Simulation summary

orthorhombic Ru₅CoPd₃Pt (space group Pmm2) / MACE-MPA-0 (machine-learned potential) / min. optical phonon freq. at Γ (imag. as negative): 56.99 cm⁻¹
tetragonal LaRuPtSi₂ (space group P4/nmm) / DFT (r2SCAN) / formation energy: -1.1 eV atom⁻¹